* tetragonal Mn<sub>2</sub>HgTe<sub>3</sub> (#119), ferromagnetic configuration: PBE (remark: doubtful: it includes the strain energy of another functional's geometry) formation energy from the elements -0.09 eV per atom
* tetragonal SrSc<sub>2</sub>ZrO<sub>6</sub> (#123): PBEsol formation energy from the elements -2.96 eV per atom
* L10 MnGa (#123): optB88-vdW formation energy from the elements -0.05 eV per atom
* monoclinic HfCo<sub>2</sub>NiSi<sub>4</sub> (#6): PBEsol formation energy from the elements -0.51 eV per atom
* orthorhombic AgMg<sub>2</sub>GaS<sub>4</sub> (#31): SevenNet-l3i5 (machine-learned potential) formation energy from the elements -0.97 eV per atom
* Gd3Sm2Si10 (P6/mmm): PBE+U formation energy from the elements -0.53 eV per atom
* tetragonal Nb<sub>4</sub>CrN<sub>5</sub> (#139): PET-OMat-S (machine-learned potential) (remark: not the ground state) formation energy from the elements -0.86 eV per atom
* cubic PtAu (#221): r2SCAN formation energy from the elements 0.12 eV per atom
* trigonal Al<sub>3</sub>P<sub>2</sub>As (#156): SCAN (remark: doubtful: it includes the strain energy of another functional's geometry) formation energy from the elements -0.70 eV per atom
* hexagonal SnSeTe (#186): LAK (remark: doubtful: it includes the strain energy of another functional's geometry) formation energy from the elements 0.15 eV per atom
* orthorhombic WSb<sub>2</sub> (#43): MACE-MPA-0 (machine-learned potential) formation energy from the elements 0.32 eV per atom
* PdNi3Ge2Si2 (Pm): r2SCAN formation energy from the elements -0.37 eV per atom
* tetragonal Ba<sub>2</sub>ZrTe<sub>4</sub> (#139): PBE formation energy from the elements -1.31 eV per atom
* WC-type molybdenum mononitride (#187): LDA formation energy from the elements -0.75 eV per atom; vs experiment: MoN (phase not stated): formation enthalpy -17 kcal/mol, or -0.369 eV/atom
* orthorhombic ordered Ca<sub>0.5</sub>Sr<sub>0.5</sub>TiO<sub>3</sub> (#25): optB86b-vdW (remark: doubtful: it includes the strain energy of another functional's geometry) formation energy from the elements -3.39 eV per atom
* Mg4GaSb (R-3m): PBEsol formation energy from the elements -0.22 eV per atom
* HfTiNbN3 (P-3m1), P-3m1 order with 0% unlike pairs: PET-OMat-S (machine-learned potential) formation energy from the elements -1.50 eV per atom
* h-tungsten trioxide (#191): PBEsol (remark: doubtful: it includes the strain energy of another functional's geometry) formation energy from the elements -2.16 eV per atom; vs experiment: WO3 (monoclinic, P21/c): formation enthalpy -842.7 kJ/mol (298 K)
* Ag2PbSnS4 (C2/m): PBEsol formation energy from the elements -0.30 eV per atom
* Ta2TiC3 (P-3m1): PBEsol (remark: doubtful: it includes the strain energy of another functional's geometry) formation energy from the elements -0.78 eV per atom
* trigonal ZrSSe (#156): PBE+D3(BJ) formation energy from the elements -1.49 eV per atom
* LiPdSi2 (Cmcm): PBE formation energy from the elements -0.31 eV per atom
* rhombohedral ordered K<sub>0.5</sub>Li<sub>0.5</sub>NbO<sub>3</sub> (#160): SevenNet-0 (machine-learned potential) formation energy from the elements -2.18 eV per atom
* monoclinic ordered Ta<sub>0.5</sub>Nb<sub>0.5</sub> (#11): r2SCAN (remark: doubtful: it includes the strain energy of another functional's geometry) formation energy from the elements 0.00 eV per atom